According to transition-state theory on r2SCAN+rVV10 (no better than guessing on published processes), the initial uptake of bis(ethylcyclopentadienyl)ruthenium after the inhibitor benzotriazole (100 Pa; a full layer wherever it stays) on bare Cu(111) versus methylated amorphous SiO2 (a model of SiOCH), with 2.8 Si-CH3 and 1.4 OH per nm² (precursor at 10 Pa) (remark: this method missed its lab check on sticking probabilities; first steps on ideal surfaces, not a film's selectivity; one patch of a glass that a learned potential made; the slab may have a lower form; this approach missed its lab check on selectivity; uptake on Cu(111) is rough; uptake on SiOCH may be too high) has a log10 of the uptake rate on Cu(111) over that on SiOCH (250 °C) of -23.8 and a log10 of the uptake rate on Cu(111) over that on SiOCH (350 °C) of -20.7.